First-principles data

formula	symmetry	system	theory	remark	result
Y3AgAl3Ge2	P31m	neutral Y vacancy, 27-atom cell	HSE	-	density of states within about 0.4 eV of the Fermi level 0.350 states/eV per atom
CrIr$_{3}$	Pm-3m	niobium on the iridium site (Nb$_{\mathrm{Ir}}$), 8.33% Nb doping	GGA-PBEsol	-	density of states within about 0.4 eV of the Fermi level 0.873 states/eV per atom; spin polarisation near the Fermi level 26.21 %; net spin moment of the cell 4.445 μB; largest spin moment on one atom 1.462 μB
FeTa$_{3}$W$_{2}$	P4/mmm	osmium on the iron site (Os$_{\mathrm{Fe}}$), substituted fraction x = 1/4	N12	-	density of states within about 0.4 eV of the Fermi level 0.670 states/eV per atom; spin polarisation near the Fermi level 16.99 %; net spin moment of the cell 1.859 μB; largest spin moment on one atom 1.007 μB
Cu$_{5}$Ge	R32	gallium on the germanium site (Ga$_{\mathrm{Ge}}$), substituted fraction x = 1/4	rev-vdW-DF2	-	density of states within about 0.4 eV of the Fermi level 0.279 states/eV per atom
AuBi$_{6}$Pd$_{3}$Sb$_{2}$	R-3	-	GGA-PBEsol	-	density of states within about 0.4 eV of the Fermi level 0.438 states/eV per atom
InGaSb2	R3m	neutral In-on-Ga antisite (site 1 of 2), 32-atom cell	HSE	-	density of states within about 0.4 eV of the Fermi level 0.028 states/eV per atom
Ta$_{3}$W	P4/mmm	neutral tantalum-site vacancy (V$_{\mathrm{Ta}}$) (next to 4 Ta and 4 W), 32-atom host supercell	r²SCAN	doubtful: the average over energy may be far from the value at the Fermi level itself, and can even change the other way	density of states within about 0.4 eV of the Fermi level 0.957 states/eV per atom
HfSc5Rh4In6	Amm2	-	r²SCAN	-	density of states within about 0.4 eV of the Fermi level 0.558 states/eV per atom
In$_{2}$NiRh$_{4}$Zn	P4/mmm	tin on the indium site (Sn$_{\mathrm{In}}$) (site 2 of 2), 25% Sn doping	r²SCAN	-	density of states within about 0.4 eV of the Fermi level 0.520 states/eV per atom; spin polarisation near the Fermi level -53.31 %; net spin moment of the cell 3.997 μB; largest spin moment on one atom 1.101 μB
B$_{2}$V$_{3}$	P4/mbm	scandium on the vanadium site (Sc$_{\mathrm{V}}$) (12-fold site), substituted fraction x = 1/18	r²SCAN	-	density of states within about 0.4 eV of the Fermi level 0.447 states/eV per atom
tetragonal Ru2EuP2	No. 139	-	BEEF-vdW	-	density of states within about 0.4 eV of the Fermi level 1.051 states/eV per atom; spin polarisation near the Fermi level 68.58 %; largest spin moment on one atom 6.516 μB
Ba$_{2}$Nb$_{5}$O$_{9}$	P4/mmm	tungsten on the niobium site (W$_{\mathrm{Nb}}$) (5-fold site), substituted fraction x = 1/10	HSE	doubtful	density of states within about 0.4 eV of the Fermi level 0.129 states/eV per atom
AlBaOSr$_{2}$	Pmmm	neutral strontium-site vacancy (V$_{\mathrm{Sr}}$), 30-atom host supercell	r2SCAN+rVV10	-	density of states within about 0.4 eV of the Fermi level 0.682 states/eV per atom
W7MoN8	P2	neutral Mo-on-W antisite (site 3 of 4), 32-atom cell	r²SCAN	-	density of states within about 0.4 eV of the Fermi level 0.500 states/eV per atom
SnTi$_{2}$Zn$_{5}$	Pbam	silver on the zinc site (Ag$_{\mathrm{Zn}}$) (site 3 of 3), substituted fraction x = 1/20	GAM	-	density of states within about 0.4 eV of the Fermi level 0.473 states/eV per atom
W3Mo3Pt2	P4mm	Pd substituting for Pt (next to 4 Mo and 8 W), 1 in 8	GGA-PBEsol	-	density of states within about 0.4 eV of the Fermi level 0.809 states/eV per atom
PtAu2Zn	P4/mmm	In substituting for Au, 1 in 16	HSE	-	density of states within about 0.4 eV of the Fermi level 0.170 states/eV per atom
ZrPt5Zn4	P4/mmm	neutral Pt interstitial, 40-atom cell	r2SCAN+rVV10+SOC	-	density of states within about 0.4 eV of the Fermi level 0.345 states/eV per atom
AlRhRuSi	F-43m	-	mBEEF	-	density of states within about 0.4 eV of the Fermi level 0.323 states/eV per atom
IrMg$_{3}$Y$_{3}$Zn$_{2}$	P31m	-	GGA-PBEsol	-	density of states within about 0.4 eV of the Fermi level 0.960 states/eV per atom
La2Pt3Sn	P63/mmc	In substituting for Sn, 1 in 6	HSE	-	density of states within about 0.4 eV of the Fermi level 0.550 states/eV per atom
NbTa$_{2}$Ti$_{5}$	Fmm2	-	GGA-PBEsol	-	density of states within about 0.4 eV of the Fermi level 1.425 states/eV per atom
Sr4Ga3Ge	Pmm2	Ca substituting for Sr (next to 5 Ga and 2 Ge), 1 in 16	HSE	-	density of states within about 0.4 eV of the Fermi level 0.491 states/eV per atom
Al$_{4}$C$_{5}$Zr$_{2}$	C2/m	bromine on the carbon site (Br$_{\mathrm{C}}$) (next to 6 Zr), substituted fraction x = 1/15	TASK	-	density of states within about 0.4 eV of the Fermi level 0.144 states/eV per atom